DFT results

gaseous trichloro(methyl)silane (SiMeCl3), C atom (bonded to 3 H and Si), isolated molecule by r²SCAN+rVV10 → C-H bond distance 1.09 Å, C-Si bond distance 1.84 Å